First-principles data

At the ωB97M(2) with measured sublimation enthalpies level, the reaction 1/3 [CuI]3(g) + 1/2 H2(g) → Cu(s) + HI(g) (remark: the same calculation in ωB97M-V missed its lab check) shows a change in enthalpy on reaction, ΔH, at 298 K of 0.54 eV.

According to r2SCAN+rVV10, a free-standing cubic (P$\bar{4}$3m) ZrO$_2$(111) slab with 5 cation layers (at -4.5% biaxial strain, bare, held to its symmetry) (remark: not checked against measurements; keeps its phase only while its symmetry is held) has a surface formation energy (mean of both faces, relative to the equally strained crystal) of 1.00 J/m^2, an excess energy over the strain-free bulk monoclinic polymorph (P21/c) of 457.2 meV per cation, an E − E$_{min}$ (E$_{min}$: lowest energy found for this film) of 37 meV per cation and a vacuum level of the positively polarized surface relative to the negatively polarized surface of 0.36 eV.

At the harmonic transition-state theory on rev-vdW-DF2 level, the reaction Al(C$_2$H$_5$)$_3$* → Al(C$_2$H$_5$)$_2$* + C$_2$H$_5$* on Al/Sc-terminated Al$_3$Sc(111) precovered with 2.5 acac per nm² (2.03 nm² cell, acac: acetylacetonate) (remark: this method missed its lab check on clean surfaces' barriers; the layer rearranges into a higher form than its reference, and a lower one may exist; any barrier to entering the layer is left out; may be too fast, as any rise to the separated fragments isn't counted) shows a log10 of the unblocked reaction probability per gas-surface encounter at 300 °C (no blocking by the layer) of -1.6.

According to LAK on r2SCAN geometries, a Ga atom (bonded to 4 O; 2.70 Å from the defect) at interstitial H (charge -1; as H on metal; nearest metals Ga at 1.6 Å, Ga at 2.7 Å, Zn at 2.8 Å, Zn at 3.0 Å and Ga at 3.0 Å) in a-GaZnO (Ga:Zn = 2:1) (remark: such values missed their lab check; a learned potential made the glass; usually not the lowest form at this charge; includes a lasting rearrangement of the glass) has a ⁷¹Ga quadrupolar coupling constant C_Q of 30.7 MHz.

According to rev-vdW-DF2, decomposition of adsorbed CH$_2$NH to adsorbed CH$_2$ and adsorbed NH on Si/Ti-terminated Ti$_5$Si$_3$(0001) (remark: not checked against measurements; the program warned about an electronic state) has a reaction energy relative to isolated adsorbed species, without coadsorbate interactions of -1.67 eV.

According to PBEsol on HSE06 geometries, Ti on Hf's site next to interstitial F in monoclinic HfO2 in P21/c (charge -2, spin 1/2, about C1 symmetry, nucleus: Hf with 7 O at 2.04 to 2.25 Å, 3.47 Å from the atom with the most spin) (remark: hardly checked against measurements for such a metal; the isotropic part lacks core polarization) has an isotropic hyperfine coupling constant of ¹⁷⁷Hf of 6.12 MHz and an axial part (A∥ − A$_{iso}$)/2 of the ¹⁷⁷Hf hyperfine tensor of -0.12 MHz.

At the LAK on r2SCAN geometries level, anatase TiO$_2$ (I41/amd) with Cl/(Cl+O) = 0.781% (4.6×10²⁰ cm⁻³) (periodic neutral dopants, r2SCAN lattice of the undoped material, dopant site symmetry m, SOC not included) (remark: the same calculation in HSE06 missed its lab check; another form is close in energy, and other methods may prefer it) shows an optical effective mass of the undoped host in the rigid-band approximation at the same electron concentration of 0.801 m0 and a rigid-band unscreened plasma energy of the pristine host at equal electron density of 0.887 eV.

At the r2SCAN with semicore states level, an In atom (bonded to 5 O at 2.11 to 2.27 Å) in amorphous indium gallium zinc oxide with an atomic ratio of In:Ga:Zn = 3:2:1 (quenched, defect-free, sample ID 7) (remark: such values missed their lab check, which had only other elements; a learned potential made the glass) shows a ¹¹⁵In NQCC (C_Q) of 204 MHz.